Computed values

Within r2SCAN+rVV10, the band of the O-H stretch of hydrogen-bonded OH bonded to Si (2 modes per cell) at the reacting site before the step Hf-O-H* + ZrCl4 → Hf-O-ZrCl3* + HCl (earlier: HfCl4 binds at O-H and loses Cl as HCl, then H2O replaces the grafted group's Cl with OH, releasing HCl (three times)) on (101) surface of α-cristobalite SiO2 with 4.9 Q³ silanols/nm² (simulation cell of 1.6 nm²) is found to have a mean length of the stretching bonds of 0.983 Å, a Cartesian force constant between the bond's two atoms (along the bond) of 39.5 eV/Å² and a hydrogen-bond length from H to O of 1.77 Å.

Within LAK with a full core hole on r2SCAN geometries, an O atom (neighbours Zn at 1.89 Å (which has 4 O), Zn at 1.97 Å (5 O), In at 2.09 Å (6 O)) in a-InGaZnO4 cooled at a rate of 270 × 10¹² K/s (defect-free quenched configuration #2, spectral broadening 1 eV, measured ZnO peak used as the energy calibration standard) (remark: such values missed their lab check; a learned potential made the glass) is found to have an onset of the O K-edge absorption (where the cross-section reaches 0.25 Mb) of 531.28 eV, a centroid of the O K-edge absorption (over 528 to 548 eV) of 538.49 eV, a peak energy of the O K-edge absorption (1st of 3 peaks) of 533.7 eV, a peak energy of the O K-edge absorption (2nd of 3 peaks) of 538.2 eV and a peak energy of the O K-edge absorption (3rd of 3 peaks) of 544.7 eV.